{"compound": "In₂GaTeSe₂", "space_group": "Cm, monoclinic", "method": "r2SCAN+D3(BJ)", "harmonic average of the effective mass of holes over crystal directions [m_0]": 0.222}
{"compound": "barium iridium germanide BaIrGe", "space_group": "P4/nmm, tetragonal", "system": "(100) surface, film thickness 6.3 Å", "method": "DFT (LDA)", "remark": "doubtful: it includes the strain energy of another functional's geometry", "surface energy σ [J m-2]": 1.0}
{"compound": "Cs2K2TeSe", "space_group": "Imma", "method": "DFT (r2SCAN)", "harmonic average of the effective mass of holes over crystal directions [m_0]": 1.736, "shear modulus (VRH average) [GPa]": 5.28, "Young's modulus E in the Hill approximation [GPa]": 14.09, "excess enthalpy over a mechanical mixture of P4/nmm CsKSe and P4/nmm CsKTe [meV per atom]": 8.862, "Poisson's ratio (Hill)": 0.335, "polycrystalline longitudinal elastic wave velocity v_l [km s⁻¹]": 2.480}
{"compound": "δ-Pd₂Al₃", "system": "Sb_{Pd}, 1 of 12 replaced", "method": "DFT (r2SCAN)", "average nearest-neighbor distance at the 11-coordinate dopant site [Å]": 2.879, "volume change per atom [%]": 3.055}